First-principles data

Within PBEsol on HSE06 geometries, an O dangling bond (backed by one Si) (charge -1; 3.1 Å into the amorphous SiO2 from the interface; nearest its centre are O at 0.0 Å, Si at 1.6 Å and Si at 1.8 Å) in a stack of SiO₂/Si(001) (model 4) (remark: atoms' shifts narrowly missed their lab check; one small model of the interface) is found to have a defect-induced initial-state Si 2p core-level shift for one atom 3.6 Å from the defect center of -0.87 eV, a defect-induced initial-state O 1s core-level shift for one atom 3.6 Å from the defect center of -0.55 eV, a defect-induced initial-state O 1s core-level shift for one atom 3.8 Å from the defect center of -0.83 eV and a defect-induced initial-state O 1s core-level shift for one atom 3.9 Å from the defect center of -0.46 eV.